When a C atom (in C9H24HfN3; bonded to 2 H, N and C; one of 3 alike) of the adsorbed product of the step N-H* + Hf(NEtMe)4 → N-Hf(NEtMe)3* + HNEtMe on α-cristobalite SiO2(101) with 4.9 NH2 per nm² (coverage 0.61 per nm²) is calculated with r²SCAN ΔSCF on r²SCAN+rVV10 geometries (remark: its lab check passed, but had no case like this; one of several forms of this termination; the surface is metastable, as it has a lower form; the product may have lower forms), the C 1s XPS peak position on a binding-energy scale zeroed at the adsorbate-free surface's vacuum level and calibrated with one measured line is 289.84 eV.
We ran r²SCAN ΔSCF on r²SCAN+rVV10 geometries on a C atom (bonded to 3 H and O) of intact adsorbed SiMe3(OMe) on bare Mo(110) (coverage 0.89 per nm²) (remark: its lab check passed, but had no case like this) and found that its C 1s binding energy (referenced to the Fermi level, calibrated to one measured line) is 286.57 eV.
When a C atom (bonded to 3 F and C) of intact adsorbed CF3COOH on adsorbate-free Ru(0001) (coverage 0.99 per nm²) is calculated with r²SCAN ΔSCF on r²SCAN+rVV10 geometries (remark: its lab check passed, but had no case like this), the C 1s binding energy (referenced to the Fermi level, calibrated to one measured line) is 291.06 eV.
When a C atom (in C4H9S; bonded to 2 H and 2 C; one of 2 alike) of reacted BuSH (split into C4H9S (on Zr) and H (on O)) on hydroxylated m-ZrO₂(1̄11) at a bridging OH coverage of 4.5 nm⁻² (coverage 0.75 per nm²) is calculated with r²SCAN ΔSCF on r²SCAN+rVV10 geometries (remark: its lab check passed, but had no case like this; other products may be lower), the C 1s XPS peak position on a binding-energy scale zeroed at the adsorbate-free surface's vacuum level and calibrated with one measured line is 289.15 eV.
When a C atom (bonded to 3 H and C; one of 2 alike) of gaseous 3-hexyne (isolated molecule) is calculated with PBEsol ΔSCF on r²SCAN+rVV10 geometries, the C 1s photoelectron peak position on a vacuum-referenced binding-energy scale calibrated with one experimental line is 290.61 eV and the XPS chemical shift of C 1s vs. C bonded to 4 H in CH₄(g) is -0.23 eV.
When a C atom (in C4H10Ga; bonded to 3 H and C; one of 2 alike) of reacted GaEt3 (split into C4H10Ga (on Si) and C2H5 (on Si)) on bare Si(100) slab with p(2×2) dimer buckling (coverage 0.85 per nm²) is calculated with PBEsol ΔSCF on r²SCAN+rVV10 geometries (remark: its lab check passed, but had no case like this; other products may be lower), the C 1s XPS peak position on a binding-energy scale zeroed at the adsorbate-free surface's vacuum level and calibrated with one measured line is 289.47 eV.
When a C atom (in C8H11O2Si; bonded to H and 2 C; one of 5 alike) of the adsorbed product of the step O-H* + SiPh(OMe)3 → O-SiPh(OMe)2* + MeOH on hydroxylated monoclinic HfO₂(1̄11) surface (2.3 terminal OH/nm², 2.3 bridging OH/nm²) (coverage 0.76 per nm²) is calculated with r²SCAN ΔSCF on r²SCAN+rVV10 geometries (remark: its lab check passed, but had no case like this; the product may have lower forms), the C 1s XPS peak position on a binding-energy scale zeroed at the adsorbate-free surface's vacuum level and calibrated with one measured line is 289.54 eV.
When a C atom (bonded to O, and to 4 W of the surface) of intact adsorbed CO on adsorbate-free W(110) (coverage 0.88 per nm²) is calculated with RPBE ΔSCF on r²SCAN+rVV10 geometries (remark: its lab check passed, but had no case like this), the C 1s binding energy (referenced to the Fermi level, calibrated to one measured line) is 284.69 eV.
When a C atom (in C9H15Pt; bonded to H, 2 C and Pt, and to Ir of the surface; one of 2 alike) of the adsorbed product of the step Pt(MeCp)Me3 → C9H15Pt* + H* (Pt(MeCp)Me3 dissociates at a C-H bond of the ring's methyl) on adsorbate-free Ir(111) (coverage 0.98 per nm²) is calculated with PBEsol ΔSCF on r²SCAN+rVV10 geometries (remark: its lab check passed, but had no case like this; the product may have lower forms), the C 1s binding energy (referenced to the Fermi level, calibrated to one measured line) is 284.73 eV.
We ran PBEsol ΔSCF on r²SCAN+rVV10 geometries on a C atom (in C9H17HfN2; bonded to 3 H and N; one of 4 alike) of the adsorbed product of the step HfCp(NMe2)3 → Hf(C5H5)(NMe2)2* + NMe2* on bare (100) face of TiN (coverage 0.86 per nm²) (remark: its lab check passed, but had no case like this; the program warned about the relaxation's electronic state; the product may have lower forms; the hole is probably overscreened in this small cell) and found that its C 1s binding energy (referenced to the Fermi level, calibrated to one measured line) is 286.38 eV.
When a C atom (in C9H17HfN2; bonded to 3 H and N; one of 4 alike) of the adsorbed product of the step N-H* + HfCp(NMe2)3 → N-Hf(C5H5)(NMe2)2* + HNMe2 on β-Si₃N₄(0001) surface with 6.0 NH₂ and 6.0 NH groups per nm² (coverage 0.67 per nm²) is calculated with HSE06 ΔSCF on r²SCAN+rVV10 geometries (remark: its lab check passed, but had no case like this; the product may have lower forms), the C 1s XPS peak position on a binding-energy scale zeroed at the adsorbate-free surface's vacuum level and calibrated with one measured line is 289.79 eV.
We ran HSE06 ΔSCF on r²SCAN+rVV10 geometries on a C atom (in C2H3O2; bonded to 2 O and C) of reacted acetic acid (split into C2H3O2 (on Zn) and H (on O)) on hydroxylated wurtzite ZnO(0001) with a bridging OH density of 5.6 × 10¹⁴ cm⁻² (coverage 0.92 per nm²) (remark: the slab has an unscreened polarization field; the slab's own field lowers the top's lines by roughly 0.2 eV against the substrate's; other products may be lower; less sure, as electrons probably drifted into a level that the hole pulls down) and found that its C 1s XPS peak position on a binding-energy scale zeroed at the adsorbate-free surface's vacuum level and calibrated with one measured line is 292.19 eV.
When a C atom (bonded to 6 Ti at 2.07 to 2.12 Å; 2.0 Å into the electrode from the electrode's outer plane) in a stack of Ti₃AlC(001)/a-HfO₂/Ti₃AlC(001) MIM structure is calculated with PBEsol ΔSCF on r²SCAN geometries (remark: atoms' shifts narrowly missed their lab check; one small model of the interface; the stack's own moments are left out), the C 1s binding energy relative to the Fermi level, calibrated to one measured line is 282.45 eV, the ΔE_B(C 1s) relative to the mean line inside the electrode is 0.00 eV, the initial-state component of the carbon 1s chemical shift from the mean peak position inside the electrode is 0.00 eV and the final-state contribution to the C 1s core-level shift relative to the mean line inside the electrode is 0.00 eV.
When a C atom (bonded to 3 H and N; one of 2 alike) of intact adsorbed 1,3-dimethylimidazol-2-ylidene on am-Al₂O₃ with a surface OH concentration of 7.2 per nm² (coverage 0.90 per nm²) is calculated with HSE06 ΔSCF on r²SCAN+rVV10 geometries (remark: one small patch, and a learned potential made the glass; the surface is metastable, as it has a lower form), the C 1s XPS peak position on a binding-energy scale zeroed at the adsorbate-free surface's vacuum level and calibrated with one measured line is 291.79 eV.
We ran PBEsol ΔSCF on r²SCAN+rVV10 geometries on a C atom (bonded to 3 H and Al, and to Ti of the surface) of intact adsorbed AlMe2Cl on TiSi₂(001) (Strukturbericht C54, clean surface) (coverage 0.64 per nm²) (remark: its lab check passed, but had no case like this; the thin slab distorts; the surface is metastable, as it has a lower form; at best metastable, as a reacted form is lower) and found that its C 1s binding energy (referenced to the Fermi level, calibrated to one measured line) is 284.18 eV.
When a C atom (bonded to H, N and C, and to Al and Ru of the surface) of intact adsorbed pyridine on bare (110) face of RuAl (coverage 1.00 per nm²) is calculated with RPBE ΔSCF on r²SCAN+rVV10 geometries (remark: its lab check passed, but had no case like this), the C 1s binding energy (referenced to the Fermi level, calibrated to one measured line) is 284.99 eV.
When a C atom (bonded to 3 H and C; one of 3 alike) of gaseous (tert-butyl)phosphine (PH2(tBu)) (isolated molecule) is calculated with PBEsol ΔSCF on r²SCAN+rVV10 geometries, the C 1s photoelectron peak position on a vacuum-referenced binding-energy scale calibrated with one experimental line is 290.56 eV and the XPS chemical shift of C 1s vs. C bonded to 4 H in CH₄(g) is -0.28 eV.